r2SCAN+rVV10 run on SnS on CdPSe3 finished: binding energy = 15.3 meV/Å², spacing = 3.45 Å, interface dipole = 0.0180 eV